AlHBr₂ adsorbed on the Mo (110) facet was studied in detailed balance with unit sticking on RPBE//rev-vdW-DF2 (remark: the same calculation in rev-vdW-DF2 missed its lab check on binding energies; some starts fell apart, so it may be short-lived), where its log10 k_des (s⁻¹) at 200 °C equals -3.2, its log10 k_des (s⁻¹) at 300 °C equals 0.3 and its log10 k_des (s⁻¹) at 400 °C equals 2.7.
An O monovacancy adjacent to a F atom occupying an O lattice site (VO–FO) in monoclinic ZrO₂ (charge 0, spin 1/2, on the O site with 4 Zr at a mean 2.21 Å and the O site with 3 Zr at a mean 2.09 Å, about C1 symmetry, nucleus: Zr with 5 O at 2.11 to 2.23 Å and 1 F at 2.23 Å, with the most spin) was studied in r2SCAN on HSE06 geometries, where its N↑ − N↓ in the atom's Voronoi cell equals 0.378 electrons.
the reaction Ru(chd)(CO)3* → Ru(CO)3* + chd* on Ru(10-15) (chd: 1,3-cyclohexadiene) was studied in RPBE//rev-vdW-DF2 (remark: it probably has a faster way to split; DFT didn't follow the whole path), where its forward activation barrier from the adsorbed reactant equals 0.82 eV and its TS energy vs. gas-phase reactant equals -0.53 eV.
Within ωB97M-V//ωB97X-D3(BJ), the gas-phase dissociation Mo(NtBu)Me⁻ → MoMe + NtBu⁻ (remark: not checked against measurements) is found to have a dissociation energy D_0 of 4.78 eV.
Within LAK on r2SCAN geometries, a Zn atom (bonded to 4 O; to 5 O without the defect; 2.58 Å from the defect) at interstitial H (charge -1; as a hydroxyl; nearest metals Zn at 2.6 Å, Ga at 2.7 Å, In at 2.7 Å, Zn at 2.8 Å and Ga at 2.8 Å) in am-InGaZnO₄ (remark: such values missed their lab check; a learned potential made the glass; metals trap two of the electrons, and in HSE06 such forms are almost never as stable as charge +1) is found to have a ⁶⁷Zn NQCC (C_Q) of 23.3 MHz.
Within rev-vdW-DF2//r2SCAN+rVV10, the reaction GeH4(g) → GeH3* + H* (dissociative adsorption; GeH3 goes to the Ge atom and H to the Si atom) at two neighbouring rebonded atoms at a step's foot (bare Si and bare Ge) on otherwise H-saturated Si(001)(2×1) containing rebonded SB steps (4.73 nm² cell) (remark: not checked against measurements) is found to have a reactant adsorption energy (negative if bound) of -0.55 eV and an energy change on going from the separated reactants to the product of -2.33 eV.
Zn-doped polar orthorhombic Hf₀.₅Zr₀.₅O₂ (Pca2₁) with Zn on 3.12% of cation sites and charge-compensating vacancies on 1.56% of O sites (stress-free, one quasi-random Zr16Hf15ZnO63 cell, single domain, axis 1 the long one and 3 along the polarization as counted from fluorite) was studied in LDA (remark: not checked against measurements), where its 33 component of the piezoelectric stress tensor e equals -1.51 C/m², its 31 component of the piezoelectric stress tensor e equals -1.15 C/m², its 32 component of the piezoelectric stress tensor e equals -1.56 C/m², its 15 component of the piezoelectric stress tensor e equals -0.14 C/m² and its 24 component of the piezoelectric stress tensor e equals 0.71 C/m².
Within CCSD(T)//PBE0-D3(BJ), the gas-phase reaction TiCp2HMe → TiCp2 + CH4 (remark: not checked against measurements) is found to have a reaction enthalpy at 298 K of 20.9 kJ/mol.
Within r²SCAN, cubic N1 Ti1 (space group Fm3̄m, no. 225) (in shear on (001) along [110], other stresses relaxed) is found to have a strain normal to the shear plane at 21% shear strain of 2.0 %, a strain normal to the shear plane at 24.5% shear strain of 3.1 %, a strain normal to the shear plane at 28% shear strain of 4.6 % and a strain normal to the shear plane at 31.5% shear strain of 6.5 %.
Within transition-state theory on optB88-vdW//r2SCAN+rVV10, the reaction Mo(CO)6 → Mo(CO)5* + CO at a full inhibitor layer of 2,2,6,6-tetramethyl-3,5-heptanedione (enol) (bound by Hthd + OH* → C11H19O2* + H2O; 1.4 per nm²), less one molecule per cell, on amorphous SiO₂ with 4.1 OH/nm² (1.45 nm² cell, gas at 10 Pa) (remark: not checked against measurements; one patch of a glass that a learned potential made; the slab has a lower form; with estimated vibrations) is found to have an Ea for desorption of the gaseous product (Arrhenius, 250 °C) of 0.29 eV and a log10 of the first-order rate constant for desorption of the gaseous product in s⁻¹ at 250 °C of 10.7.
Within DD-r2SCAN, a Rh atom occupying a Ga lattice site (RhGa) in alpha-GaN (net spin 2 μB at charge 0 and 3 μB at charge -1) is found to have a charge-state transition level (1−/0) referenced to the VBM of 2.14 eV and a charge-state transition level (1−/0) under the CBM of 1.55 eV.
the gas-phase reaction Rh(CO)3(NO) → Rh(CO)3 + NO was studied in ωB97M-V//PBE0-D3(BJ) (remark: not checked against measurements; unsure, as CCSD(T) disagrees), where its bond dissociation energy at 298 K (as an enthalpy) equals 110.4 kJ/mol, its free energy change ΔG for the reaction at 298 K, 1 bar equals 59 kJ/mol, its free energy change ΔG for the reaction at 500 K, 1 bar equals 22 kJ/mol and its free energy change ΔG for the reaction at 700 K, 1 bar equals -14 kJ/mol.
A Zr atom (bonded to 7 O at 1.99 to 2.60 Å; 2.4 Å from the defect's centre; 3.9 Å into the orthorhombic Hf0.5Zr0.5O2 from the interface) at an O vacancy (charge +2; 1.8 Å into the orthorhombic Hf0.5Zr0.5O2 from the interface) in a stack of (100)-oriented orthorhombic Hf₀.₅Zr₀.₅O₂ on amorphous SiO₂ was studied in HSE06 (remark: one small model of the interface; the alloy is an ordered stand-in), where its net charge on Zr from ground-state IAO population analysis equals 1.57 e.
Within transition-state theory on r2SCAN+rVV10, one HF molecule in amorphous SiBCN with 8% H (modelled as Si28B24N54C8H10) (at one cell's bottleneck, centred 2.05 Å from the nearest atom of the undisturbed glass, closest contact H to N 2.08 Å) (remark: not checked against measurements; the glass is a bond-switching model; may hold only below about 10^-2 Pa; for the intact gas, which may also react with the glass; the gas reacts beyond the saddle; uncertain by an order of magnitude or more; a real film may be far more permeable) is found to have a log10 permeability coefficient (mol m⁻¹ s⁻¹ Pa⁻¹) for that cell at 25 °C, dilute gas of -13.8.
Within r²SCAN, a missing N atom near the SiO₂-on-Si₃N₄ interface (6.2 Å into the amorphous Si3N4 from interface 2, at a site bonded to 3 Si) (remark: one site in one model; a metastable level in HSE06; the glass itself may hold the carrier; includes a wider rearrangement of the stack; not converged with the cell's size; the same calculation in HSE06 missed its lab check) is found to have a defect level (+3/+2) above EV of a-Si₃N₄ of 0.21 eV.
Within LAK + Boltzmann transport with a constant mean free path, cubic As12 La1 Os4 (space group Im3̄, no. 204) (r2SCAN structure) (remark: the same calculation in r2SCAN missed its lab check) is found to have an ordinary Hall effect (OHE) coefficient at 295 K (weak field, negative for electrons) of 18.2 ×10⁻¹⁰ m³/C.